Simulation summary

PBEsol gives Y6SiS5 (C2/m) a density of states within about 0.4 eV of the Fermi level of 0.371 states/eV per atom, a shear modulus (Hill average) of 54.63 GPa, a Young's modulus (Hill average) of 137.4 GPa and a Poisson's ratio (Hill average) of 0.258.
AM05 predicts that CuNi2GeO6 (R3, no. 146) has a density of states within about 0.4 eV of the Fermi level of 0.663 states/eV per atom, a spin polarisation near the Fermi level of -1.25 % and a largest spin moment on one atom of 1.203 μB.
HISS gives a neutral Sb vacancy defect (next to 5 Ga and 2 Sb) in InGa3AsSb3 (Cm, no. 8) (32-atom cell) a density of states within about 0.4 eV of the Fermi level of 0.311 states/eV per atom.
rVV10 gives Sb substituting for Te in Pt3S4Te2 (C2/m) (1 in 6) a density of states within about 0.4 eV of the Fermi level of 0.292 states/eV per atom.
HSE06 predicts that Ag5Sn (R32, no. 155) has a density of states within about 0.4 eV of the Fermi level of 0.250 states/eV per atom.
PBEsol predicts that MgMn2Rh3 (P4/mmm) has a density of states within about 0.4 eV of the Fermi level of 0.786 states/eV per atom, a spin polarisation near the Fermi level of 67.24 % and a largest spin moment on one atom of 3.241 μB.
optB88-vdW predicts that neutral interstitial O in SrRu2GeP (I4mm, no. 107) (25-atom cell) has a density of states within about 0.4 eV of the Fermi level of 0.379 states/eV per atom.
r2SCAN gives tetragonal iron disilicide a density of states within about 0.4 eV of the Fermi level of 0.392 states/eV per atom.
PBEsol gives a substitutional Fe impurity at the Ru site in TaRuP (Pnma, no. 62) (1 in 8) a density of states within about 0.4 eV of the Fermi level of 0.366 states/eV per atom.
HSE06 gives a substitutional Ga impurity at the Al site in LuAuAl (P31m, no. 157) (1 in 9) a density of states within about 0.4 eV of the Fermi level of 0.393 states/eV per atom.
r2SCAN+rVV10 predicts that La3Se2S (P-3m1, no. 164) has a density of states within about 0.4 eV of the Fermi level of 0.582 states/eV per atom.
HSE06 predicts that Sc2Co3Al (P6_3/mmc, no. 194) has a density of states within about 0.4 eV of the Fermi level of 0.610 states/eV per atom.
HSEsol gives neutral interstitial Pd in YPd2Sn (P6_3/mmc, no. 194) (32-atom cell) a density of states within about 0.4 eV of the Fermi level of 0.384 states/eV per atom.
PBEsol gives MnFeAu8Zn6 (I4/mmm, no. 139) a density of states within about 0.4 eV of the Fermi level of 0.427 states/eV per atom, a spin polarisation near the Fermi level of -34.63 %, a largest spin moment on one atom of 3.671 μB and an energy of mixing from MnAu4Zn3 and FeAu4Zn3 in the P4/mmm structure of 3.210 meV/atom.
LDA gives a substitutional Lu impurity at the Au site in A15 V3Au (1 in 8) a density of states within about 0.4 eV of the Fermi level of 1.392 states/eV per atom.
TM gives a substitutional Nb impurity at the Hf site in hexagonal hafnium diboride (1 in 8) a density of states within about 0.4 eV of the Fermi level of 0.140 states/eV per atom.
r2SCAN+rVV10 gives PdTi2Ge2 (P4/mbm, no. 127) a density of states within about 0.4 eV of the Fermi level of 0.633 states/eV per atom.
r2SCAN predicts that neutral interstitial Y in Y8Ge3PS4 (R-3m, no. 166) (32-atom cell) has a density of states within about 0.4 eV of the Fermi level of 0.236 states/eV per atom.
PBEsol gives InGaAl10N10As2 (P1) a density of states within about 0.4 eV of the Fermi level of 0.059 states/eV per atom and an energy of mixing from GaAl5N5As and InAl5N5As in the Cm structure of 0.295 meV/atom.
HSE06 predicts that a substitutional Ge impurity at the Si site in Ti2Si (I4/mcm, no. 140) (1 in 8) has a density of states within about 0.4 eV of the Fermi level of 0.363 states/eV per atom.
PBEsol predicts that Zr4Ti7VMo4 (I4/mmm, no. 139) (middle pair) has a density of states within about 0.4 eV of the Fermi level of 1.396 states/eV per atom and an interaction energy of the pair (negative for attraction) of 0.006 eV.
PBEsol predicts that Ni3Ge4 (C2/m, no. 12) has a density of states within about 0.4 eV of the Fermi level of 0.377 states/eV per atom.
HSEsol gives a neutral Al vacancy defect (site 1 of 2) in TaRu5Al4 (P-1, no. 2) (30-atom cell) a density of states within about 0.4 eV of the Fermi level of 0.527 states/eV per atom.
HSE06 gives Au3Ag2In (Pmmn) a density of states within about 0.4 eV of the Fermi level of 0.233 states/eV per atom.
rev-vdW-DF2 predicts that a neutral Se vacancy defect (4-fold site) in Sn3TeSe3 (P2_1/m, no. 11) (28-atom cell) has a density of states within about 0.4 eV of the Fermi level of 0.354 states/eV per atom.
HSE06 gives NbWO5 (P4/nmm) a density of states within about 0.4 eV of the Fermi level of 0.247 states/eV per atom.
PBEsol gives RuIr3Si2 (Pmc2_1, no. 26) a density of states within about 0.4 eV of the Fermi level of 0.524 states/eV per atom.
BEEF-vdW gives MgLa2Pt3Sn4 (C222, no. 21) a density of states within about 0.4 eV of the Fermi level of 0.428 states/eV per atom.
LDA gives NbAl8 (R3m, no. 160) (far pair) a density of states within about 0.4 eV of the Fermi level of 0.448 states/eV per atom.
r2SCAN+D3(BJ)+SOC predicts that neutral antisite Pt on the Mg sublattice in MgWPt2 (P4/mmm, no. 123) (32-atom cell) has a density of states within about 0.4 eV of the Fermi level of 0.445 states/eV per atom.
OFR2 gives hcp silver a density of states within about 0.4 eV of the Fermi level of 0.282 states/eV per atom.
r2SCAN+D3(BJ) predicts that a substitutional Br impurity at the Se site (site 1 of 7) in Pt4SSe7 (P3m1, no. 156) (1 in 21) has a density of states within about 0.4 eV of the Fermi level of 0.266 states/eV per atom.